DFT results

[r2SCAN+rVV10] TiSi2O6 (amorphous), one Kr atom, at one cell's bottleneck, in a ring of 2 Ti, 4 Si and 6 O atoms, centred 1.86 Å from the nearest atom of the undisturbed glass, closest contact Kr to O 2.73 Å, at the transition state (remark: a learned potential made the glass): highest harmonic frequency of the guest (host atoms fixed) = 200 cm⁻¹, harmonic wavenumber ν̃ of the 2nd highest guest mode in a rigid glass matrix = 160 cm⁻¹